Computed values

formula  space group  system  theory  remark  result
BeGeAsP  Cc  (010) surface  the study of adsorption in HSE06 (starting from r2SCAN's structures)  -  HSE06 adsorption energy of CO -0.66 eV
Cu2InO4  I41/a  compare: mixture  PBEsol against the same mixture relaxed again  -  formation energy with respect to competing phases (PBEsol) 5 meV atom⁻¹
monoclinic Sr2(O2)F2  C2/m  hydrogen at an interstitial site (H_i)  the study of a defect in HSE06 (with r2SCAN+rVV10's lattice and size correction)  -  donor level below the CBM (HSE06) 4.18 eV; defect acceptor ionization energy EA − EV calculated with HSE06 1.55 eV; HSE06-calculated depth ΔE of the deepest defect level from the closer of Ec and Ev 1.55 eV; HSE06 defect formation energy of interstitial hydrogen in the +1 charge state (Fermi level at the VBM, H2 gas reservoir) -0.19 eV
tetragonal Li2PtF6 (lithium hexafluoroplatinate(IV))  P4_2/mnm  -  HSE  -  calculated band gap 4.8 eV
tetragonal Zr2F  P4_2/mnm  no spin  r²SCAN  -  heat of formation -1.2 eV atom⁻¹
tetragonal ordered BeSe0.5S0.5  P-4m2  -  the study of doping limits (r2SCAN, against HSE06's band edges)  -  n-type doping limit (E_CBM − EF) 0.02 eV; p-type doping limit above the VBM -0.48 eV; lower of the n-type and p-type doping limits -0.48 eV
monoclinic BiBO3 (bismuth orthoborate)  P2_1/c  -  a search for surface states (r2SCAN)  -  calculated energy depth to which empty surface states extend into the bandgap 0.00 eV; calculated extent of occupied surface states into the band gap 0.00 eV; calculated total extent of surface states into the band gap 0.00 eV
SrZnB2O5  C2  -  r2SCAN+rVV10  -  flatness of the minimum-surface-energy crystal shape 1.468; average surface energy of the equilibrium crystal shape 1.07 J/m²
orthorhombic BaTi4O9 (barium tetratitanate)  Pmmn  -  HSE  -  net magnetization 0.0 μB/atom
orthorhombic CdGa4Sb4Se  Imm2  (010) slab  r²SCAN  -  specific surface energy 0.4 J/m²
Mo6Fe3NiN2  P21  (100) surface  r²SCAN  on (100), with the saddle 1.04 eV below the gas  r²SCAN barrier height Eb for dissociative chemisorption of gaseous NH3 0.00 eV
cubic ordered Mg0.25Hg0.75S  P-43m  (100) slab  HSE06, as a correction to r2SCAN+rVV10  -  ionisation energy calculated with HSE06 6.25 eV; E_vac − EC (HSE06) 4.88 eV